CaZrIr4Si4 (space group P4/mmm), Ge substituting for Si (site 2 of 2), 1 in 16; DFT-PBEsol; substitutional energy 0.69 eV
Ba2ScRuO6 (space group Fm-3m), Rb substituting for Ba, 1 in 6; DFT-PBEsol (remark: not the ground state); substitutional energy 3.74 eV
LaBiTe (space group P4/nmm, #129), selenium replacing tellurium, 1 of 8 replaced; BLYP (remark: doubtful: it includes the strain energy of another functional's geometry); substitutional energy -0.52 eV
Rb2Li2ThO4 (space group C2/m, #12), sulfur replacing oxygen (4-fold site), 1 of 16 replaced; DFT-PBEsol; substitutional energy 2.03 eV
AgHg2BSe4 (space group I-4), Mg substituting for Ag, 1 in 4; BEEF-vdW (remark: doubtful: it includes the strain energy of another functional's geometry); substitutional energy -1.87 eV
Ta5Mo (space group C2/m, #12), scandium replacing tantalum (site 3 of 3), 1 of 20 replaced; DFT-HSE06; substitutional energy 0.85 eV
ordered In0.25Al0.75Te (space group P63mc, #186), arsenic replacing tellurium (site 1 of 4), 1 of 24 replaced; r2SCAN+D3(BJ); substitutional energy 0.87 eV
Zn3N2 (space group Ia-3, #206), aluminum replacing zinc, 1 of 24 replaced; MACE-MPA-0 (machine-learned potential); substitutional energy -2.13 eV